With ωB97M-V//r2SCAN+rVV10, we obtain for the reaction N-H* + Ti(NMe2)4 → N-Ti(NMe2)3* + HNMe2 (first ligand exchange) on β-Si3N4(0001) with 6.0 surface NH2 and 6.0 surface NH species per square nanometre (1.50 nm² surface cell) (remark: r2SCAN+rVV10 missed its lab check on barriers; includes a rearrangement after desorption) an overall barrier (largest rise from any state to a later one, desorption included) of 1.36 eV.
Calculations on an ordered monolayer of the phosphonic acid C18H39O3P (R-PO(OH)2 → RPO3H* + H*, R = octadecyl, H* on a surface anion) on bare monoclinic WO3(001) (1.84 molecules per nm², 1 per cell) with rev-vdW-DF2 (remark: this kind of calculation missed its lab check; protons moved, so the layer isn't quite the equation's product) yield a monolayer thickness (from the uncoated surface's top atom to the molecules', not counting H) of 9.3 Å.